* SrScO(AsO4) (#15), temperature: 600 K: r2SCAN intragranular κ_lat along the a axis (grain size 100 nm) 1.6 W/(m K), single-grain lattice thermal conductivity κl (b axis, 100 nm grain) 1.5 W/(m K), intragranular κ_lat along the c axis (grain size 100 nm) 1.7 W/(m K)